{"compound": "anatase TiO₂", "system": "Cr incorporated on the Ti sublattice, charge 0, spin 1, about C2v symmetry, nucleus: Ti with 6 O at 1.86 to 2.04 Å, 3.02 Å from the atom with the most spin, mean of 2 alike", "method": "DD-PBE0 on HSE06 geometries", "remark": "not checked against measurements", "⁴⁷Ti quadrupolar coupling constant [MHz]": 10.2}
{"compound": "rock-salt MgO", "system": "Na incorporated on the Mg sublattice neighboring Ti incorporated on the Mg sublattice, charge -1, spin 1, about C2v symmetry, nucleus: Ti with 6 O at 2.13 to 2.20 Å, part of the defect and with the most spin", "method": "HSE", "remark": "not checked against measurements", "⁴⁷Ti quadrupolar coupling constant [MHz]": -37.7, "η_Q": 0.31}
{"compound": "ferroelectric orthorhombic HfO₂", "system": "Ti incorporated on the Hf sublattice neighboring the H interstitial, charge -2, spin 1/2, about C1 symmetry, nucleus: Ti with 7 O at 2.08 to 2.47 Å, part of the defect and with the most spin", "method": "PBEsol on HSE06 geometries", "remark": "not checked against measurements; the electron may be partly the host's own", "⁴⁷Ti quadrupolar coupling constant [MHz]": 43.5}
{"compound": "antiferrodistortive SrTiO₃", "system": "Au incorporated on the Ti sublattice, charge -2, spin 1/2, about C1 symmetry, nucleus: Ti with 6 O at 1.81 to 2.03 Å, 3.92 Å from the atom with the most spin", "method": "DD-PBE0 on HSE06 geometries", "remark": "not checked against measurements; this charge is never the stable one; some of the distortion may be the host's own", "⁴⁷Ti quadrupolar coupling constant [MHz]": -19.7}
{"compound": "4H-SiC", "system": "Ti incorporated on the Si sublattice neighboring a native C interstitial, 4H polytype, charge -1, spin 1/2, on the quasi-cubic site of Si, about Cs symmetry, nucleus: Ti with 5 C at 1.91 to 2.09 Å, part of the defect, 1.91 Å from the atom with the most spin", "method": "HSE", "remark": "not checked against measurements", "⁴⁷Ti quadrupolar coupling constant [MHz]": -48.1, "η_Q": 0.20}
{"compound": "beta-Ga2O3", "space_group": "C2/m", "system": "F on O's site next to Ti on Ga's site, charge +1, spin 1/2, on the O site with 3 Ga at a mean 1.91 Å and the Ga site with 6 O at a mean 2.00 Å, about C1 symmetry, nucleus: Ti with 5 O at 1.95 to 2.14 Å and 1 F at 2.14 Å, part of the defect and with the most spin", "method": "PBEsol on HSE06 geometries", "remark": "not checked against measurements", "⁴⁷Ti quadrupolar coupling constant [MHz]": -26.5}
{"compound": "HfZrO₄", "space_group": "Pc", "system": "Al incorporated on the Hf sublattice neighboring Ti incorporated on the Hf sublattice, polar orthorhombic phase, Hf and Zr in alternate (001) planes, charge -2, spin 1/2, about C1 symmetry, nucleus: Ti with 6 O at 1.98 to 2.19 Å, part of the defect and with the most spin", "method": "HSE", "remark": "not checked against measurements", "⁴⁷Ti quadrupolar coupling constant [MHz]": 45.0, "η_Q": 0.32}
{"compound": "monoclinic ZrO2", "space_group": "P21/c", "system": "N on O's site next to Ti on Zr's site, charge +2, spin 1/2, on the O site with 3 Zr at a mean 2.09 Å, about C1 symmetry, nucleus: Ti with 6 O at 1.92 to 2.28 Å and 1 N at 2.02 Å, part of the defect, 2.02 Å from the atom with the most spin", "method": "r2SCAN on HSE06 geometries", "remark": "not checked against measurements", "⁴⁷Ti quadrupolar coupling constant [MHz]": -40.1}
{"compound": "wurtzite AlN", "space_group": "P6₃mc", "system": "Hf incorporated on the Al sublattice neighboring Ti incorporated on the Al sublattice, charge +1, spin 1/2, about Cs symmetry, nucleus: Ti with 4 N at 1.94 to 2.08 Å, part of the defect and with the most spin", "method": "HSE", "remark": "not checked against measurements", "⁴⁷Ti quadrupolar coupling constant [MHz]": -31.6, "η_Q": 0.23}